Simulation summary

Compound  Case  Functional  Remark  Isotropic ³³S hyperfine constant [MHz]  Dipolar part T of the ³³S hyperfine tensor (A∥ = A_iso + 2T) [MHz]
4H-SiC  nitrogen-sulfur pair (N_C–S_C), 4H polytype, charge 0, spin 1/2, on the hexagonal site of C and the quasi-cubic site of C, about Cs symmetry, nucleus: S with 4 Si at 2.15 to 2.46 Å, part of the defect, 2.33 Å from the atom with the most spin  HSE06  probably depends on the cell's size; the isotropic part lacks core polarization  35.1  1.73